Relaxed structures from a DFT study of Ti on W's site in WS2 (P63/mmc)

They can include metastable forms and reference structures, such as a clean host or a free molecule. Learned potentials proposed many of the starting structures, and made any amorphous part.

A periodic cell (S80TiW39, charge -1, net moment 1 μB), relaxed in HSE06:
120
Lattice="6.306 -10.9223 0 3.153 0 12.323 -11.0355 -8.1917 0" pbc="T T T"
S -3.154 -18.204 1.525
S -4.731 -15.473 1.526
S -1.579 -15.473 1.527
S -6.308 -12.741 1.527
S -3.156 -12.742 1.528
S -0.002 -12.742 1.526
S 3.152 -12.742 1.524
S -7.885 -10.011 1.526
S -4.732 -10.011 1.528
S -1.579 -10.012 1.527
S 1.575 -10.011 1.526
S 4.728 -10.012 1.525
S -6.309 -7.282 1.527
S -3.155 -7.281 1.527
S -0.002 -7.28 1.526
S 3.152 -7.28 1.526
S -4.731 -4.55 1.526
S -1.577 -4.55 1.525
S 1.575 -4.549 1.525
S -0.001 -1.82 1.524
W -4.73 -17.294 3.08
W -1.579 -17.294 3.081
W -6.307 -14.562 3.081
W -3.155 -14.563 3.081
W -0.002 -14.563 3.08
W -7.884 -11.831 3.081
W -4.732 -11.831 3.082
W -1.578 -11.832 3.081
W 1.576 -11.832 3.079
W 4.729 -11.832 3.079
W -9.46 -9.101 3.081
W -6.309 -9.102 3.082
W -3.155 -9.102 3.082
W -0.001 -9.101 3.08
W 3.153 -9.101 3.08
W -4.732 -6.371 3.081
W -1.578 -6.37 3.08
W 1.576 -6.369 3.08
W -3.154 -3.64 3.079
W -0.001 -3.639 3.08
S -3.155 -18.204 4.636
S -4.731 -15.473 4.635
S -1.578 -15.474 4.635
S -6.309 -12.742 4.637
S -3.155 -12.742 4.636
S -0.001 -12.742 4.634
S 3.152 -12.742 4.633
S -7.885 -10.011 4.637
S -4.732 -10.011 4.637
S -1.578 -10.011 4.635
S 1.576 -10.012 4.633
S 4.729 -10.012 4.634
S -6.308 -7.282 4.637
S -3.155 -7.281 4.635
S -0.001 -7.28 4.634
S 3.152 -7.281 4.635
S -4.731 -4.55 4.634
S -1.577 -4.549 4.634
S 1.576 -4.549 4.636
S -0.001 -1.819 4.635
S -1.571 -17.3 7.695
S -3.151 -14.566 7.691
S 0.003 -14.565 7.69
S 3.162 -14.559 7.689
S -4.731 -11.829 7.694
S -1.576 -11.835 7.69
S 1.573 -11.835 7.687
S 4.719 -11.829 7.687
S -6.283 -9.091 7.707
S -3.132 -9.095 7.689
S 0.006 -9.106 7.686
S 3.15 -9.108 7.685
S 6.298 -9.099 7.688
S -4.71 -6.36 7.689
S -1.563 -6.367 7.688
S 1.579 -6.386 7.687
S 4.731 -6.386 7.687
S 3.157 -3.658 7.706
S 0.012 -3.636 7.693
S 1.566 -0.902 7.706
W -1.573 -15.479 9.242
W 1.588 -15.466 9.242
W -3.156 -12.742 9.242
W 0 -12.744 9.242
W 3.149 -12.74 9.242
W -4.703 -10.002 9.242
W -1.565 -10.013 9.242
W 1.577 -10.016 9.242
W 4.723 -10.012 9.242
W 7.869 -10.001 9.242
W -6.281 -7.267 9.243
W -3.136 -7.274 9.242
W 0.006 -7.289 9.242
W 3.153 -7.293 9.241
W 6.304 -7.286 9.242
W 1.579 -4.573 9.241
W 4.734 -4.574 9.241
W -1.563 -4.545 9.242
W -0.016 -1.812 9.242
Ti 3.157 -1.819 9.242
S -1.571 -17.3 10.79
S -3.151 -14.565 10.793
S 0.004 -14.564 10.794
S 3.163 -14.558 10.795
S -4.731 -11.83 10.789
S -1.576 -11.835 10.794
S 1.574 -11.834 10.797
S 4.719 -11.828 10.796
S -6.283 -9.091 10.777
S -3.132 -9.095 10.796
S 0.007 -9.106 10.798
S 3.15 -9.107 10.798
S 6.298 -9.099 10.796
S -4.709 -6.359 10.796
S -1.562 -6.366 10.796
S 1.579 -6.386 10.796
S 4.731 -6.385 10.796
S 3.157 -3.659 10.777
S 0.013 -3.636 10.79
S 1.566 -0.902 10.778

A periodic cell (S80TiW39), relaxed in HSE06:
120
Lattice="6.306 -10.9223 0 3.153 0 12.323 -11.0355 -8.1917 0" pbc="T T T"
S -3.153 -18.205 1.524
S -4.73 -15.473 1.526
S -1.578 -15.473 1.526
S -6.307 -12.741 1.526
S -3.155 -12.741 1.528
S -0.002 -12.742 1.526
S 3.154 -12.742 1.524
S -7.884 -10.01 1.524
S -4.731 -10.012 1.527
S -1.578 -10.012 1.527
S 1.577 -10.012 1.525
S 4.729 -10.013 1.524
S -6.308 -7.281 1.526
S -3.154 -7.281 1.527
S -0.001 -7.28 1.526
S 3.153 -7.28 1.526
S -4.73 -4.55 1.526
S -1.575 -4.55 1.525
S 1.575 -4.55 1.524
S 0 -1.82 1.524
W -4.729 -17.294 3.078
W -1.578 -17.294 3.08
W -6.307 -14.562 3.08
W -3.154 -14.563 3.08
W -0.001 -14.563 3.079
W -7.883 -11.831 3.079
W -4.731 -11.832 3.081
W -1.577 -11.833 3.08
W 1.577 -11.833 3.078
W 4.73 -11.833 3.079
W -9.459 -9.102 3.079
W -6.308 -9.102 3.08
W -3.154 -9.102 3.081
W 0 -9.102 3.079
W 3.154 -9.102 3.079
W -4.731 -6.372 3.079
W -1.577 -6.371 3.08
W 1.577 -6.37 3.079
W -3.153 -3.64 3.078
W 0.001 -3.64 3.08
S -3.154 -18.205 4.634
S -4.73 -15.474 4.633
S -1.577 -15.475 4.634
S -6.309 -12.742 4.634
S -3.155 -12.743 4.634
S 0 -12.743 4.633
S 3.153 -12.743 4.632
S -7.883 -10.012 4.634
S -4.732 -10.011 4.635
S -1.577 -10.012 4.633
S 1.576 -10.013 4.632
S 4.73 -10.013 4.632
S -6.307 -7.283 4.634
S -3.155 -7.282 4.633
S 0 -7.282 4.632
S 3.153 -7.281 4.633
S -4.73 -4.551 4.632
S -1.576 -4.55 4.633
S 1.578 -4.55 4.634
S 0.001 -1.819 4.634
S -1.568 -17.303 7.699
S -3.148 -14.567 7.693
S 0.005 -14.567 7.692
S 3.166 -14.56 7.69
S -4.73 -11.829 7.697
S -1.575 -11.838 7.691
S 1.573 -11.838 7.688
S 4.716 -11.829 7.69
S -6.276 -9.089 7.715
S -3.124 -9.094 7.692
S 0.009 -9.11 7.686
S 3.15 -9.112 7.685
S 6.297 -9.1 7.69
S -4.702 -6.357 7.692
S -1.558 -6.366 7.689
S 1.58 -6.393 7.688
S 4.733 -6.392 7.689
S 3.16 -3.663 7.712
S 0.016 -3.636 7.695
S 1.565 -0.901 7.713
W -1.571 -15.484 9.243
W 1.591 -15.464 9.244
W -3.158 -12.741 9.243
W 0.001 -12.746 9.243
W 3.148 -12.742 9.242
W -4.697 -9.999 9.243
W -1.56 -10.016 9.243
W 1.578 -10.019 9.242
W 4.722 -10.013 9.242
W 7.867 -10.002 9.243
W -6.272 -7.267 9.244
W -3.129 -7.273 9.243
W 0.007 -7.293 9.241
W 3.155 -7.298 9.241
W 6.308 -7.287 9.242
W 1.584 -4.579 9.24
W 4.733 -4.58 9.24
W -1.556 -4.544 9.242
W -0.017 -1.809 9.242
Ti 3.16 -1.82 9.242
S -1.568 -17.303 10.789
S -3.149 -14.567 10.792
S 0.005 -14.566 10.795
S 3.167 -14.559 10.795
S -4.732 -11.831 10.787
S -1.575 -11.838 10.795
S 1.573 -11.837 10.797
S 4.716 -11.829 10.795
S -6.278 -9.091 10.771
S -3.124 -9.095 10.794
S 0.01 -9.109 10.798
S 3.15 -9.111 10.798
S 6.297 -9.1 10.794
S -4.701 -6.357 10.795
S -1.556 -6.366 10.796
S 1.581 -6.393 10.793
S 4.733 -6.392 10.793
S 3.16 -3.665 10.77
S 0.018 -3.637 10.788
S 1.566 -0.903 10.771

A periodic cell (S80TiW39, charge -2), relaxed in HSE06:
120
Lattice="6.306 -10.9223 0 3.153 0 12.323 -11.0355 -8.1917 0" pbc="T T T"
S -3.153 -18.206 1.524
S -4.729 -15.474 1.526
S -1.577 -15.475 1.526
S -6.306 -12.743 1.526
S -3.154 -12.744 1.527
S 0 -12.744 1.526
S 3.154 -12.744 1.523
S -7.883 -10.013 1.525
S -4.731 -10.013 1.527
S -1.577 -10.013 1.526
S 1.577 -10.013 1.525
S 4.731 -10.013 1.524
S -6.307 -7.284 1.526
S -3.154 -7.283 1.526
S 0 -7.282 1.525
S 3.154 -7.281 1.525
S -4.73 -4.553 1.525
S -1.576 -4.551 1.523
S 1.577 -4.55 1.524
S 0.001 -1.821 1.522
W -4.728 -17.295 3.08
W -1.577 -17.295 3.081
W -6.305 -14.563 3.081
W -3.153 -14.564 3.081
W 0 -14.564 3.08
W -7.882 -11.832 3.082
W -4.73 -11.833 3.082
W -1.576 -11.833 3.081
W 1.578 -11.834 3.079
W 4.731 -11.834 3.078
W -9.459 -9.103 3.08
W -6.307 -9.103 3.082
W -3.154 -9.103 3.082
W 0.001 -9.102 3.08
W 3.155 -9.103 3.079
W -4.73 -6.373 3.081
W -1.577 -6.371 3.079
W 1.577 -6.371 3.08
W -3.152 -3.642 3.079
W 0.001 -3.641 3.078
S -3.153 -18.206 4.636
S -4.729 -15.475 4.635
S -1.576 -15.475 4.635
S -6.306 -12.743 4.637
S -3.153 -12.744 4.636
S 0.001 -12.744 4.634
S 3.155 -12.743 4.633
S -7.883 -10.013 4.638
S -4.73 -10.013 4.637
S -1.576 -10.013 4.635
S 1.578 -10.013 4.633
S 4.73 -10.014 4.634
S -6.307 -7.283 4.637
S -3.153 -7.282 4.635
S 0.001 -7.281 4.634
S 3.153 -7.282 4.634
S -4.729 -4.552 4.635
S -1.575 -4.551 4.634
S 1.576 -4.551 4.636
S 0.001 -1.821 4.635
S -1.571 -17.297 7.693
S -3.151 -14.566 7.69
S 0.006 -14.565 7.689
S 3.162 -14.561 7.688
S -4.727 -11.833 7.693
S -1.572 -11.834 7.689
S 1.579 -11.834 7.688
S 4.73 -11.832 7.686
S -6.296 -9.1 7.695
S -3.142 -9.1 7.686
S 0.007 -9.104 7.687
S 3.156 -9.105 7.688
S 6.306 -9.103 7.686
S -4.718 -6.369 7.687
S -1.566 -6.371 7.689
S 1.582 -6.377 7.686
S 4.732 -6.377 7.686
S 0.009 -3.64 7.692
S 3.159 -3.645 7.695
S 1.58 -0.91 7.695
W -1.571 -15.475 9.242
W 1.588 -15.472 9.241
W -3.149 -12.745 9.241
W 0.005 -12.744 9.241
W 3.156 -12.74 9.241
W -4.71 -10.011 9.241
W -1.567 -10.01 9.241
W 1.58 -10.014 9.241
W 4.73 -10.014 9.242
W 7.88 -10.004 9.242
W -6.291 -7.272 9.242
W -3.142 -7.28 9.241
W 0.009 -7.286 9.241
W 3.156 -7.287 9.242
W 6.304 -7.287 9.242
W -1.568 -4.55 9.241
W 1.578 -4.564 9.241
W 4.739 -4.564 9.242
W -0.007 -1.82 9.241
Ti 3.159 -1.821 9.242
S -1.57 -17.297 10.79
S -3.15 -14.566 10.793
S 0.007 -14.565 10.793
S 3.162 -14.561 10.794
S -4.726 -11.833 10.79
S -1.572 -11.833 10.794
S 1.58 -11.834 10.795
S 4.731 -11.832 10.797
S -6.295 -9.1 10.788
S -3.141 -9.1 10.796
S 0.007 -9.104 10.796
S 3.156 -9.105 10.796
S 6.307 -9.103 10.797
S -4.717 -6.368 10.796
S -1.566 -6.371 10.794
S 1.582 -6.377 10.797
S 4.733 -6.377 10.797
S 0.01 -3.64 10.791
S 3.159 -3.645 10.789
S 1.58 -0.91 10.788
